Simulation summary

With r2SCAN on r2SCAN+rVV10 geometries, we obtain for a Si atom (in F3Si; bonded to 3 F, and to O of the surface) of reacted SiF4 (split into F3Si (on Hf and O) and F (on Hf)) on pristine (001) facet of m-HfO₂ (surface concentration Γ = 0.95 nm⁻²) (remark: the surface is metastable, as it has a lower form; other products may be lower) a ground-state QTAIM charge of Si of 3.25 e, a QTAIM charge of Si in the presence of the core hole, including the hole's charge of 3.56 e and a core-hole-induced increase in the adsorbate's Bader electron count (overestimates CT) of 0.33.

Calculations on a surface Si atom (bonded to 3 N, and to C of the adsorbate; 0.2 Å below the adsorbate-free surface's top heavy atom; Si-N 1.61 to 1.79 Å, Si-adsorbate C 1.95 Å) beside reacted hexafluorobutadiene (split into C2F3 (on N and Si), C2F2 (on N and Si) and F (on Si)) on bare β-Si3N4(0001) (coverage 0.67 per nm²) with r2SCAN on r2SCAN+rVV10 geometries (remark: the surface is metastable, as it has a lower form; other products may be lower) yield a ground-state QTAIM charge of Si of 2.99 e and a QTAIM charge of Si in the presence of the core hole, including the hole's charge of 2.74 e.

With r2SCAN on r2SCAN+rVV10 geometries, we obtain for a surface Si atom (bonded to 3 Si, and to Cl of the adsorbate; 0.2 Å above the adsorbate-free surface's top heavy atom) beside reacted SiMe3Cl (split into C3H9Si (on Si) and Cl (on Si)) on bare Si(111), with adatoms and rest atoms (2×2) (surface concentration Γ = 0.65 nm⁻²) (remark: the real surface's full reconstruction is left out; other products may be lower) a ground-state QTAIM charge of Si of 0.70 e and a QTAIM charge of Si in the presence of the core hole, including the hole's charge of -0.22 e.

With DFT-r2SCAN, we obtain for C-site F paired with Si-site As in 4H-SiC (4H polytype, +2 charge state, at the C site with 4 Si neighbors at 1.89 Å and the Si site with 4 C neighbors at 1.89–1.90 Å) a mean QTAIM charge q(Si) of 2 atoms 2.3 Å from the centre of the defect of 2.77 e, a net atomic charge from Bader analysis for one C atom 2.6 Å from the center of the defect of -2.28 e, a net atomic charge from Bader analysis for one Si atom 2.7 Å from the center of the defect of 2.63 e, a net atomic charge from Bader analysis for one C atom 2.7 Å from the center of the defect of -2.29 e, a net atomic charge from Bader analysis for one C atom 2.8 Å from the center of the defect of -2.29 e and a mean QTAIM charge q(C) of 2 atoms 3.0 Å from the centre of the defect of -2.73 e.